Calculated properties

- Li₃In₂AlTe₆ (I4̄2d): r2SCAN meta-GGA calculated E_gap 2.14 eV
- NaAg₂Be₄Al₃O₁₀ (R3̄m): r2SCAN meta-GGA total magnetic moment per atom 0.00 μ_B/atom
- CsHgSb (I4/mmm): r2SCAN meta-GGA formation energy per atom -0.38 eV atom⁻¹
- TaNbGeSi3 (P4mm): DFT (PBEsol) total magnetic moment per atom 0.00 μ_B/atom
- BeCN2 (Pna21): HSE06 hybrid DFT calculated minimum direct band gap 7.17 eV
- Na4Li2GeSbS2 (P42/mcm): r2SCAN meta-GGA polarised reflectance contrast ΔR at 633 nm 43 points
- K2TlCo8Te8 (P4/mmm), double counting: fixed, bands: r2scan, kelvin: 600, wavelength: 5000: r²SCAN+DMFT at 600 K with no U on the anions and a fixed double counting, paramagnetic, from the conductivity under 0.5 eV DMFT plasma frequency from the optical conductivity below 0.5 eV 2.73 eV
- BeGeP₂(010) (Pna2₁): r2SCAN meta-GGA surface energy per unit area 0.97 J/m^2